First-principles data

K2LiIrH6 (potassium lithium iridium hydride) [P-3m1] by HSE → calculated direct gap Eg^dir 4.69 eV, calculated SOC-corrected band gap 4.30 eV, calculated Eg^dir (with SOC) 4.40 eV
Ni2P2Se3S3 [P1] by r2SCAN+rVV10 → calculated direct gap Eg^dir 1.44 eV
Ti2RuPdSb2 [I-42d] by r²SCAN → calculated direct gap Eg^dir 0.93 eV, calculated SOC-corrected band gap 0.75 eV
RhSeBr [P2_1/m] by r2SCAN+rVV10 → calculated direct gap Eg^dir 0.99 eV